Computed values

crystal & space group & theory & result \\
\hline
YPtSn2 & Cmcm & r2SCAN & plasma frequency 4.18 eV; rms Fermi velocity 7.26 ×10⁵ m/s; resistivity times mean free path 21.5 ×10⁻¹⁶ Ω m²; lowest plasma frequency 2.68 eV; highest plasma frequency 4.78 eV; resistivity times mean free path along best axis 16.6 ×10⁻¹⁶ Ω m² \\
Sc2NiAl & P4/mmm & r2SCAN & reflectance (450 nm) 49 %; reflectance (550 nm) 46 %; reflectance (633 nm) 49 %; reflectance (650 nm) 48 % \\
Ta4Nb3Ru & P4/mmm & r2SCAN & field gradient Vzz (Ru) -8.57 ×10²¹ V/m²; field gradient's asymmetry (Ru) 0.00; quadrupole coupling size (Ru) 95.3 MHz; highest NQR line (Ru) 28.6 MHz \\
LiMg2Ir & Fm-3m & r2SCAN & volume 15.7 Å³ per atom \\